Relaxed structures from a DFT study of the etch step (*Si)2(*SiCl)SiCl → the surface without it + SiCl2(g) (SiCl2 leaving, with its neighbour's Cl; doped with As; As in place of a subsurface Si, two bonds from the site) on Si(100)-(2×1), with one Cl on each dimer atom

They can include metastable forms, forms that only their symmetry keeps from distorting, and reference structures, such as a clean host or a free molecule. Many lattices were held, and may come from another functional. Learned potentials proposed many of the starting structures, and made any amorphous part.

A slab (1 As, 8 Cl, 16 H and 55 Si atoms, net moment 1 μB), relaxed in r2SCAN+rVV10 with the first 32 atoms held:
80
Lattice="10.8715 0 0 0 10.8715 0 0 0 25" pbc="T T F"
H 0.805 0.805 6.004
H 6.24 0.804 6
H 1.913 1.913 6.004
H 7.35 1.914 6
H 3.523 3.523 6.004
H 8.958 3.522 6
H 4.63 4.63 6.004
H 10.068 4.632 6
H 0.804 6.24 6
H 6.241 6.241 6.004
H 1.914 7.35 6
H 7.348 7.348 6.004
H 3.522 8.958 6
H 8.959 8.959 6.004
H 4.632 10.068 6
H 10.066 10.066 6.004
Si 0 0 6.927
Si 5.436 0 6.927
Si 2.718 2.718 6.927
Si 8.154 2.718 6.927
Si 0 5.436 6.927
Si 5.436 5.436 6.927
Si 2.718 8.154 6.927
Si 8.154 8.154 6.927
Si 4.077 1.359 8.286
Si 9.513 1.359 8.286
Si 1.359 4.077 8.286
Si 6.795 4.077 8.286
Si 4.077 6.795 8.286
Si 9.513 6.795 8.286
Si 1.359 9.513 8.286
Si 6.795 9.513 8.286
Si 8.137 0.017 9.641
Si 5.472 2.686 9.639
Si 10.854 2.734 9.639
Si 8.186 5.399 9.639
Si 2.693 5.466 9.639
Si 0.024 8.13 9.641
Si 5.406 8.18 9.638
Si 2.74 10.849 9.64
Si 1.356 1.352 10.914
Si 4.029 4.021 10.886
Si 6.852 6.845 10.883
Si 9.52 9.512 10.915
Si 6.801 1.352 11.072
Si 9.52 4.07 11.07
Si 1.36 6.791 11.072
Si 4.079 9.512 11.069
Si 2.705 2.697 12.249
As 5.446 5.427 12.208
Si 8.172 8.164 12.249
Si 0.006 10.864 12.235
Si 8.165 2.709 12.454
Si 0.006 5.426 12.464
Si 2.724 8.149 12.452
Si 5.437 10.869 12.462
Si 9.587 1.287 13.715
Si 4.01 1.413 13.712
Si 1.421 3.997 13.715
Si 6.759 4.108 13.744
Si 4.129 6.744 13.738
Si 9.463 6.859 13.707
Si 6.868 9.453 13.709
Si 1.302 9.572 13.712
Si 2.22 0.491 14.922
Si 0.51 2.198 14.925
Si 4.917 3.209 14.908
Si 3.217 4.912 14.905
Si 7.666 5.948 14.899
Si 5.966 7.651 14.9
Si 10.375 8.656 14.915
Si 8.666 10.364 14.918
Cl 5.441 2.721 16.836
Cl 8.13 5.423 16.833
Cl 2.74 5.454 16.831
Cl 5.436 8.12 16.831
Cl 0.011 2.698 16.858
Cl 10.862 8.152 16.85
Cl 2.726 10.862 16.854
Cl 8.165 10.851 16.855

A slab (1 As, 8 Cl, 16 H and 55 Si atoms, net moment 1 μB), relaxed in r2SCAN+rVV10 with the first 32 atoms held:
80
Lattice="10.8715 0 0 0 10.8715 0 0 0 25" pbc="T T F"
H 0.805 0.805 6.004
H 6.24 0.804 6
H 1.913 1.913 6.004
H 7.35 1.914 6
H 3.523 3.523 6.004
H 8.958 3.522 6
H 4.63 4.63 6.004
H 10.068 4.632 6
H 0.804 6.24 6
H 6.241 6.241 6.004
H 1.914 7.35 6
H 7.348 7.348 6.004
H 3.522 8.958 6
H 8.959 8.959 6.004
H 4.632 10.068 6
H 10.066 10.066 6.004
Si 0 0 6.927
Si 5.436 0 6.927
Si 2.718 2.718 6.927
Si 8.154 2.718 6.927
Si 0 5.436 6.927
Si 5.436 5.436 6.927
Si 2.718 8.154 6.927
Si 8.154 8.154 6.927
Si 4.077 1.359 8.286
Si 9.513 1.359 8.286
Si 1.359 4.077 8.286
Si 6.795 4.077 8.286
Si 4.077 6.795 8.286
Si 9.513 6.795 8.286
Si 1.359 9.513 8.286
Si 6.795 9.513 8.286
Si 8.136 0.015 9.643
Si 5.469 2.689 9.64
Si 10.85 2.745 9.643
Si 8.191 5.402 9.633
Si 2.687 5.471 9.649
Si 0.025 8.126 9.649
Si 5.393 8.188 9.633
Si 2.731 10.854 9.639
Si 1.358 1.365 10.922
Si 4.044 4.04 10.902
Si 6.838 6.841 10.867
Si 9.52 9.51 10.929
Si 6.794 1.347 11.072
Si 9.539 4.102 11.084
Si 1.348 6.789 11.104
Si 4.041 9.497 11.073
As 5.46 5.446 12.214
Si 2.714 2.703 12.28
Si 8.168 8.145 12.265
Si 0.014 10.867 12.254
Si 8.166 2.732 12.427
Si 5.407 10.852 12.436
Si 0.014 5.437 12.535
Si 2.699 8.142 12.504
Si 9.576 1.32 13.685
Si 4.022 1.389 13.715
Si 6.73 4.083 13.733
Si 6.823 9.445 13.679
Si 1.451 3.999 13.778
Si 4.114 6.7 13.78
Si 9.455 6.878 13.785
Si 1.255 9.559 13.783
Si 4.867 3.24 14.837
Si 2.216 0.492 14.941
Si 0.496 2.198 14.941
Si 7.633 5.922 14.921
Si 5.941 7.65 14.921
Si 8.559 10.456 14.87
Si 10.253 8.752 15.005
Si 3.14 4.996 15.099
Cl 1.713 6.8 15.542
Cl 7.896 0.232 16.71
Cl 8.047 5.347 16.849
Cl 5.418 8.127 16.845
Cl 2.746 0.043 16.877
Cl 10.846 2.684 16.868
Cl 10.393 8.554 17.048
Cl 3.326 4.752 17.171

A slab (1 As, 6 Cl, 16 H and 54 Si atoms, net moment 1 μB), relaxed in r2SCAN+rVV10 with the first 32 atoms held:
77
Lattice="10.8715 0 0 0 10.8715 0 0 0 25" pbc="T T F"
H 0.805 0.805 6.004
H 6.24 0.804 6
H 1.913 1.913 6.004
H 7.35 1.914 6
H 3.523 3.523 6.004
H 8.958 3.522 6
H 4.63 4.63 6.004
H 10.068 4.632 6
H 0.804 6.24 6
H 6.241 6.241 6.004
H 7.348 7.348 6.004
H 1.914 7.35 6
H 3.522 8.958 6
H 8.959 8.959 6.004
H 4.632 10.068 6
H 10.066 10.066 6.004
Si 0 0 6.927
Si 5.436 0 6.927
Si 2.718 2.718 6.927
Si 8.154 2.718 6.927
Si 0 5.436 6.927
Si 5.436 5.436 6.927
Si 2.718 8.154 6.927
Si 8.154 8.154 6.927
Si 4.077 1.359 8.286
Si 9.513 1.359 8.286
Si 1.359 4.077 8.286
Si 6.795 4.077 8.286
Si 4.077 6.795 8.286
Si 9.513 6.795 8.286
Si 1.359 9.513 8.286
Si 6.795 9.513 8.286
Si 8.136 0.018 9.641
Si 5.477 2.678 9.633
Si 10.857 2.736 9.647
Si 8.184 5.4 9.629
Si 2.685 5.478 9.638
Si 0.02 8.135 9.643
Si 5.392 8.197 9.644
Si 2.742 10.842 9.661
Si 1.378 1.374 10.941
Si 4.05 4.04 10.867
Si 6.832 6.836 10.864
Si 9.517 9.519 10.93
Si 6.796 1.336 11.079
Si 9.51 4.072 11.071
Si 1.351 6.808 11.083
Si 4.063 9.5 11.13
As 5.446 5.423 12.201
Si 2.71 2.776 12.284
Si 8.138 8.172 12.257
Si 0.024 10.866 12.256
Si 5.408 0.038 12.503
Si 8.16 2.7 12.457
Si 10.854 5.444 12.455
Si 2.751 8.064 12.533
Si 9.586 1.286 13.731
Si 1.422 4.091 13.724
Si 6.703 4.07 13.743
Si 9.451 6.876 13.715
Si 6.785 9.41 13.738
Si 1.343 9.584 13.742
Si 4.088 1.587 13.773
Si 3.994 6.4 13.844
Si 2.27 0.57 14.902
Si 0.529 2.257 14.924
Si 7.644 5.914 14.876
Si 5.845 7.528 14.883
Si 10.379 8.677 14.932
Si 8.621 10.348 14.925
Si 4.742 3.554 15.045
Cl 2.762 0.087 16.849
Cl 8.098 5.334 16.802
Cl 5.372 8.02 16.829
Cl 0.025 2.697 16.872
Cl 10.849 8.148 16.866
Cl 8.114 10.87 16.854

A slab (1 As, 6 Cl, 16 H and 54 Si atoms, net moment 1 μB), relaxed in r2SCAN+rVV10 with the first 32 atoms held:
77
Lattice="10.8715 0 0 0 10.8715 0 0 0 25" pbc="T T F"
H 0.805 0.805 6.004
H 6.24 0.804 6
H 1.913 1.913 6.004
H 7.35 1.914 6
H 3.523 3.523 6.004
H 8.958 3.522 6
H 4.63 4.63 6.004
H 10.068 4.632 6
H 0.804 6.24 6
H 6.241 6.241 6.004
H 1.914 7.35 6
H 7.348 7.348 6.004
H 3.522 8.958 6
H 8.959 8.959 6.004
H 4.632 10.068 6
H 10.066 10.066 6.004
Si 0 0 6.927
Si 5.436 0 6.927
Si 2.718 2.718 6.927
Si 8.154 2.718 6.927
Si 0 5.436 6.927
Si 5.436 5.436 6.927
Si 2.718 8.154 6.927
Si 8.154 8.154 6.927
Si 4.077 1.359 8.286
Si 9.513 1.359 8.286
Si 1.359 4.077 8.286
Si 6.795 4.077 8.286
Si 4.077 6.795 8.286
Si 9.513 6.795 8.286
Si 1.359 9.513 8.286
Si 6.795 9.513 8.286
Si 8.136 0.016 9.638
Si 5.484 2.68 9.631
Si 2.68 5.472 9.638
Si 0.014 8.138 9.639
Si 5.398 8.183 9.636
Si 2.735 10.858 9.638
Si 10.846 2.743 9.652
Si 8.192 5.396 9.658
Si 1.362 1.368 10.926
Si 4.042 4.024 10.862
Si 6.809 6.816 10.894
Si 9.505 9.51 10.931
Si 6.815 1.348 11.076
Si 9.543 4.084 11.126
Si 1.34 6.81 11.075
Si 4.072 9.524 11.065
Si 10.859 0.02 12.248
As 5.352 5.45 12.232
Si 2.747 2.708 12.274
Si 8.157 8.133 12.265
Si 2.713 8.166 12.445
Si 8.129 2.733 12.487
Si 0.086 5.419 12.535
Si 5.451 10.855 12.452
Si 4.084 1.415 13.731
Si 9.628 1.368 13.746
Si 9.434 6.811 13.742
Si 6.842 9.422 13.726
Si 1.275 9.575 13.716
Si 6.565 4.044 13.763
Si 1.732 4.16 13.797
Si 3.908 6.623 13.789
Si 2.25 0.506 14.89
Si 0.649 2.326 14.908
Si 7.563 5.885 14.881
Si 5.835 7.583 14.878
Si 10.342 8.649 14.93
Si 8.661 10.397 14.926
Si 4.589 3.344 15.017
Cl 2.754 0.019 16.832
Cl 8.004 5.352 16.824
Cl 5.372 8.075 16.824
Cl 8.115 0.009 16.854
Cl 0.112 2.738 16.858
Cl 10.855 8.156 16.862
